Simulation summary

Calculations on an ordered monolayer of the phosphonic acid C6H7O3P (R-PO(OH)2 → RPO3* + H2, R = phenyl) on clean Ni(111) (Γ = 4.81 molecules nm⁻², 2/cell) with r²SCAN+rVV10 on rev-vdW-DF2 geometries (remark: not checked against measurements) yield a reaction energy per molecule (from the uncoated surface and the gas, negative if favourable) of -1.72 eV and a work function of the uncoated surface of 5.03 eV. Calculations on an ordered monolayer of the carboxylic acid C19H38O2 (R-COOH → RCOO* + H*, R = octadecyl, H* on a surface anion) on bare rutile TiO<sub>2</sub>(110) (Γ = 2.61 molecules nm⁻², 1/cell) with r²SCAN+rVV10 on rev-vdW-DF2 geometries (remark: not checked against measurements; sensitive to the slab's thickness) yield a reaction energy per molecule (from the uncoated surface and the gas, negative if favourable) of -3.32 eV. With r²SCAN+rVV10 on rev-vdW-DF2 geometries, we obtain for an ordered monolayer of the thiol C6H6S (R-SH → RS* + H*, R = phenyl, H* on a surface anion) on Al<sub>2</sub>O<sub>3</sub>(1-102) (α phase, clean surface) (Γ = 4.11 molecules nm⁻², 2/cell) (remark: not checked against measurements) a reaction energy per molecule (from the uncoated surface and the gas, negative if favourable) of -1.71 eV. With rev-vdW-DF2, we obtain for an ordered monolayer of the phosphonic acid C11H26NO3P (R-PO(OH)2 → RPO3H* + H*, R = 11-aminoundecyl, H* on a surface anion) on clean (10-10) facet of GaN (Γ = 4.06 molecules nm⁻², 2/cell) (remark: not checked against measurements; protons moved, so the layer isn't quite the equation's product) a reaction energy per molecule (from the uncoated surface and the gas, negative if favourable) of -5.22 eV and a reaction energy per area (from the uncoated surface and the gas, negative if favourable) of -21.2 eV/nm². With r²SCAN+rVV10 on rev-vdW-DF2 geometries, we obtain for an ordered monolayer of the carboxylic acid C12H24O2 (R-COOH → RCOO* + H*, R = undecyl, H* on a surface anion) on bare wurtzite ZnO(10-10) (Γ = 4.47 molecules nm⁻², 3/cell) (remark: not checked against measurements) a reaction energy per molecule (from the uncoated surface and the gas, negative if favourable) of -2.93 eV. Calculations on an ordered monolayer of the thiol C12H26S (R-SH → RS* + ½ H2, R = dodecyl) on clean (110) facet of RuAl (Γ = 3.99 molecules nm⁻², 1/cell) with BEEF-vdW on rev-vdW-DF2 geometries (remark: not checked against measurements; r2SCAN+rVV10's magnetism here may be an artefact) yield a reaction energy per molecule (from the uncoated surface and the gas, negative if favourable) of -2.59 eV and a work function of the uncoated surface of 4.91 eV. With optB88-vdW on rev-vdW-DF2 geometries, we obtain for an ordered monolayer of the alcohol C10H5F17O (R-OH → RO* + ½ H2, R = 1H,1H,2H,2H-perfluorodecyl) on clean (100) facet of TiN (Γ = 2.8 molecules nm⁻², 1/cell) (remark: not checked against measurements) a reaction energy per molecule (from the uncoated surface and the gas, negative if favourable) of -2.44 eV. With rev-vdW-DF2, we obtain for an ordered monolayer of the phosphonic acid C8H19O3P (R-PO(OH)2 → RPO3H* + ½ H2, R = octyl) on clean Nb(110) (Γ = 4.34 molecules nm⁻², 1/cell) (remark: not checked against measurements) a reaction energy per molecule (from the uncoated surface and the gas, negative if favourable) of -3.67 eV, a reaction energy per area (from the uncoated surface and the gas, negative if favourable) of -15.9 eV/nm² and a work function of the uncoated surface of 4.68 eV. Calculations on an ordered monolayer of the carboxylic acid C12H24O2 (R-COOH → RCOO* + ½ H2, R = undecyl) on clean Pt(111) (Γ = 4.28 molecules nm⁻², 2/cell) with BEEF-vdW on rev-vdW-DF2 geometries (remark: not checked against measurements) yield a reaction energy per molecule (from the uncoated surface and the gas, negative if favourable) of -0.57 eV and a work function of the uncoated surface of 5.92 eV. With rev-vdW-DF2, we obtain for an ordered monolayer of the sulfonic acid C12H26O3S (R-SO3H → RSO3* + H*, R = dodecyl, H* on a surface anion) on bare rutile SnO<sub>2</sub>(110) (Γ = 4.66 molecules nm⁻², 2/cell) (remark: not checked against measurements; sensitive to the slab's thickness; not every molecule is bonded to the surface) a reaction energy per molecule (from the uncoated surface and the gas, negative if favourable) of -3.00 eV and a reaction energy per area (from the uncoated surface and the gas, negative if favourable) of -14.0 eV/nm². With optB88-vdW on rev-vdW-DF2 geometries, we obtain for an ordered monolayer of the carboxylic acid C7H6O2 (R-COOH → RCOO* + H*, R = phenyl, H* on a surface anion) on bare tetragonal SrTiO3(001), SrO-ended (3.3 molecules per nm², 1 per cell) (remark: not checked against measurements) a reaction energy per molecule (from the uncoated surface and the gas, negative if favourable) of -2.76 eV. Calculations on an ordered monolayer of the phosphonic acid C11H25O4P (R-PO(OH)2 → RPO3H* + ½ H2, R = 11-hydroxyundecyl) on clean Ir(111) (Γ = 5.24 molecules nm⁻², 1/cell) with r²SCAN+rVV10 on rev-vdW-DF2 geometries (remark: not checked against measurements; a thicker slab probably binds a little more strongly) yield a reaction energy per molecule (from the uncoated surface and the gas, negative if favourable) of -2.39 eV.